Calculated properties

Formula; System; Theory; Remark; Energy of the final state relative to the neutral passivated site alone and HCl in the gas [eV]
near-interface As dangling-bond trap with Al, Ga and In back bonds (one of each) for Al2O3 on As-terminated In0.5Ga0.5As(001); 1.0 Å into the In0.5Ga0.5As from interface 2, the lower As-terminated (001) face of In0.5Ga0.5As against Al2O3, total charge 0, reaction: As-H + HCl → As-Cl + H2; r²SCAN; "one path at one site in one model; an end point may not be fully relaxed; the path dips below its end; not checked against measurements"; 0.68
threefold-coordinated Ge atom bonded to two Ge and one O, close to the GeO2/Ge(001) interface; 0.9 Å into the Ge from interface 1, total charge 0, reaction: among the atoms of Ge-H + HCl, a step that breaks Ge-H and O-H and forms Ge-Cl and H-H; HSE06; "one path at one site in one model; the products have a lower arrangement; not checked against measurements"; 1.71